Simulation summary

Crystal & Space group & Functional & Remark & Mixing energy relative to Au$_{3}$Cu and Hg$_{3}$Cu in the Pm$\bar{3}$m structure [meV atom⁻¹] \\
\hline
HgAu$_{5}$Cu$_{2}$ & I4/mmm, tetragonal & r²SCAN & doubtful: the cell and its end members may not have kept one structure & -4.607 \\